| Formula | Space group | Functional | Result |
|---|---|---|---|
| half-Heusler HfIrSb | - | PET-OMAD-S (machine-learned potential) | lowest q = 0 optical phonon frequency ν<sub>opt</sub> (minus sign if imaginary) 155.1 cm⁻¹ |
| RbZn<sub>4</sub>P<sub>2</sub>Bi | R-3m | DFT-r2SCAN | average DOS within approximately ±0.2 eV of the Fermi level 0.146 states/eV per atom |